Compound  Case  Method  Remark  Reaction energy of the ligand's uptake [eV]
(100) facet of δ-ZnCl2  reaction Zn(N2H4)* + N2H4(g) → Zn(N2H4)2* at a top Zn atom (originally bonded to 4 Cl), 1.82 nm² surface cell  RPBE//r²SCAN+rVV10  not checked against measurements  -0.51